DFT results

Crystal  Symmetry  Theory  ρ [g/cm^3]  Decomposition energy (negative if stable) [meV per atom]  Density of states at the Fermi level [per eV per atom]
MoBe  Pm3̄m, No. 221  r2SCAN meta-GGA  7.29  481  0.82